Simulation summary

crystal  symmetry  theory  result  measured
AuBrI₃K₅  Cm  PET-OMAD-S (machine-learned potential)  shear modulus (VRH average) 5.79 GPa; E_VRH 14.90 GPa; ω_max(Γ) of the simulation cell 125.8 cm⁻¹; ΔE_mix vs. C2/m K₅AuI₄ and C2/m K₅AuBr₄ 3.237 meV atom⁻¹; Poisson's ratio (Hill) 0.286; polycrystalline P-wave velocity 2.336 km s⁻¹  -
A15 Cr₃Ge  -  AM05  theoretical band-gap energy 0.00 eV  band gap = 0 eV (A15, a metal, no gap)